| crystal | symmetry | system | theory | remark | result |
|---|---|---|---|---|---|
| pyrite-type MnTe₂ | - | - | r²SCAN+rVV10 | doubtful: differences from other cells or methods may come from unequal k-meshes, smearings or other settings | spin polarisation near the Fermi level -60.17 % |
| MnPdNi₄ | #216 | parallel spin configuration | LDA | doubtful | spin polarisation near the Fermi level -9.35 % |
| Hf3FeIr2 | P4/mmm | +2.4% biaxial strain in the (001) plane | LDA | - | spin polarisation near the Fermi level 26.37 %; maximum site-projected spin moment 0.882 μ_B |
| W6CoMn2Ni3 | P4mm | - | PBEsol | - | spin polarisation near the Fermi level -8.56 % |
| VNi₇ | #187 | fixed HfNi₇ cell | HSE06 | doubtful | spin polarisation near the Fermi level 6.02 % |
| Hf3Pt2FeAl3 | P-62m | - | LDA | - | spin polarisation near the Fermi level -0.55 %; maximum site-projected spin moment 0.852 μ_B |
| MgMnCoPt | #215 | - | PBEsol | doubtful | spin polarisation near the Fermi level 34.22 % |
| Co₅GaC₂ | #71 | - | PBEsol | doubtful | spin polarisation near the Fermi level -10.94 % |